Computed values

According to OFR2, orthorhombic AsCMo2 (space group Pmm2, No. 25) has a formation enthalpy of 0.0 eV per atom.
According to DFT-PBEsol, orthorhombic BiSc2Se (space group Pmmn, No. 59) has a volume per atom of 23 A^3/atom.
At the r2SCAN+D3(BJ) level, monoclinic C4Cl2F6Te (space group C2/c, No. 15) shows a unit-cell edge length a of 9.492 angstrom, a cell length b of 10.87 angstrom, a lattice constant c of 8.948 angstrom, a theoretical density of 2.707 g cm⁻³, a mean nearest-neighbor separation of 1.562 angstrom and a ∠(a, c) of the conventional cell of 106.6 deg.
According to DFT-r2SCAN, tetragonal MnNiP2Y (space group I-4m2, No. 119) has a N(E) within ~0.2 eV of E_F of 0.680 states/eV per atom.
According to PET-MAD-S 1.6 (machine-learned potential), monoclinic MoN4TiZr2 (space group P2/m, No. 10) (+3% biaxial strain in the (100) plane, other dimensions held) has a strain energy per atom of 30.98 meV/atom and an average in-plane normal stress (+ tensile, − compressive) of 14.37 GPa.
According to PBEsol0, Ga5AlP2Sb4 (space group C2) has a calculated lowest direct bandgap of 1.774 eV.
At the DFT-PBEsol level, monoclinic Fe2Pd7Pt3 (space group C2/m, No. 12) shows a N(E) within ~0.4 eV of E_F of 1.039 states/eV per atom, a spin polarization near the Fermi level of -22.74 %, a G_VRH of 79.12 GPa, a Young's modulus (Voigt–Reuss–Hill average) of 212.2 GPa, a highest spin moment of any atom of 3.306 Bohr magnetons and a ν (Hill average) of 0.341.
At the DFT-HSE06 level, PbRuO3 (space group P63/mmc) (on the lattice of BaRuO3) shows a highest spin moment of any atom of 1.644 Bohr magnetons.
At the DFT-PBEsol level, Ti3V3CN5 (space group P3m1) shows a volume per atom of 9 A^3/atom.
At the rMS-RPBEl level, cubic MgO6PbTaY (space group F-43m, No. 216) (remark: doubtful) shows an orientationally averaged effective hole mass (harmonic average) of 1.346 mₑ.
At the GW (G0W0 from HSE06) level, triclinic C18H14O2Se2 (space group P-1, No. 2) shows a calculated band-gap energy of 2.2 eV.
At the M08-HX level, monoclinic Cu2InLaTe4 (space group P2/m, No. 10) shows a strong optical absorption onset E_onset at 10 μm⁻¹ of 3.061 eV, a reflectivity at 589 nm of 24.36 %, a n(589 nm) of 2.949, an extinction coefficient at 589 nm of 0.000, a n(193 nm) of 2.545 and an extinction coefficient at 193 nm of 2.179.
At the DFT-PBEsol level, tetragonal AlHg2LiSe4 (space group I-4, No. 82) shows a unit-cell edge length a of 5.873 angstrom, a lattice constant c of 11.92 angstrom, a theoretical density of 6.066 g cm⁻³ and a mean nearest-neighbor separation of 2.483 angstrom.
According to DFT-r2SCAN, Nb2Mo5 (space group I4/mmm) (-1.6% uniaxial strain along [110]) has a volume per atom of 16 A^3/atom.
At the mBEEF level, trigonal HfSe8Sn2Zr (space group P3m1, No. 156) shows an electron band mass of 0.49 mₑ.
According to TASK, C10H4F2O2S (space group Pnma) (at 6 GPa) (remark: doubtful: the result may have an error that comes from the set-up or the analysis) has an electron band mass of 2.65 mₑ.
According to EAM (force field), orthorhombic CoPd2 (space group Pnma, No. 62) has a lowest optical phonon frequency at Γ (imaginary shown as negative) of 63.05 1/cm.
According to DFT (LDA), CaMgPH (space group P63mc) has an electron band mass of 0.55 mₑ.
According to DFT-r2SCAN, monoclinic IrO6Sr2Zr (space group C2/m, No. 12) has a volume per atom of 13 A^3/atom.
At the DFT-HSE06 level, trigonal IrMoO6Ru (space group P3m1, No. 156) (-3.6% biaxial strain in the (0001) plane, other dimensions held) shows a net magnetization of 0.2 μB per atom.
According to r2SCAN+rVV10, AlB2-type B2Ti (+3.38% shear strain between [1-100] and [11-20]) has a N(E) within ~0.2 eV of E_F of 0.126 states/eV per atom, a strain energy per atom of 9.331 meV/atom and a shear stress component of 10.43 GPa.
At the MACE-MPA-0 (machine-learned potential) level, orthorhombic CoNi4Pt (space group Pmmm, No. 47) shows a volume per atom of 12 A^3/atom.
According to SevenNet-0 (machine-learned potential), PtGe4 (space group P3121) has a formation enthalpy of -0.2 eV per atom.
At the DFT-PBEsol level, tetragonal C3Hf3N2V2 (space group I4/mmm, No. 139) shows a volume per atom of 11 A^3/atom.
At the r2SCAN+SOC level, rhombohedral N2W (space group R-3m, No. 166) shows a formation enthalpy of 0.3 eV per atom.
At the DFT-PBEsol level, TiZnAl (space group P63/mmc) shows a lowest optical phonon frequency at Γ (imaginary shown as negative) of 100.7 1/cm.
At the DFT-r2SCAN level, cubic LiS2 (space group Pa-3, No. 205) shows a N(E) within ~0.4 eV of E_F of 0.903 states/eV per atom.
According to r2SCAN+SOC, orthorhombic Au2Pt3Ti (space group Cmmm, No. 65) has a formation enthalpy of -0.5 eV per atom.
According to DFT-r2SCAN, orthorhombic AgMnS4Ti (space group Imma, No. 74) (-1.5% biaxial strain in the (001) plane) has a unit-cell edge length a of 6.966 angstrom, a cell length b of 7.079 angstrom, a lattice constant c of 11.03 angstrom, a theoretical density of 4.137 g cm⁻³, a mean nearest-neighbor separation of 2.400 angstrom and a min. Mn–1NN distance of 2.380 angstrom.
According to DFT-r2SCAN, monoclinic Al6NiTi (space group C2, No. 5) (-2.4% uniaxial strain along [100], other dimensions held) has a mean nearest-neighbor separation of 2.649 angstrom, a min. Al–1NN distance of 2.616 angstrom and a largest Al–ligand distance in the first coordination shell of 2.849 angstrom.
At the DFT-PBEsol level, tetragonal Mg2Pb2Se5Sn (space group I4/mmm, No. 139) (at 8 GPa) shows a calculated band-gap energy of 0.0 eV.
At the mBEEF level, Ni3Ti-type Pt3Ti (+1.5% biaxial strain in the (10-10) plane, other dimensions held) shows a N(E) within ~0.4 eV of E_F of 0.513 states/eV per atom.